First-principles data

At the r²SCAN level, Si₃C (Imm2) (biaxially strained by -3% in the (001) plane) (remark: without LO-TO splitting) shows a top optical phonon of 694 cm-1.
At the MACE-MPA-0 (machine-learned potential) level, TaZrMo₄ (F4̄3m) shows a longitudinal speed of sound in a polycrystal of 5.305 km/s, a transverse speed of sound in a polycrystal of 2.517 km/s and an elastic Debye temperature of 324.2 K.
At the DFT-LDA level, Cd₂Zn₄S₃Se₃ (P3m1) (biaxially strained by -0.5% in the (101̄0) plane) shows a volume of 21.7 Å³/atom.
According to DFT-LDA, KLiBe2Sb2 (P-3m1) (remark: doubtful: it includes the strain energy of another functional's geometry) has an energy of formation of -0.25 eV/atom.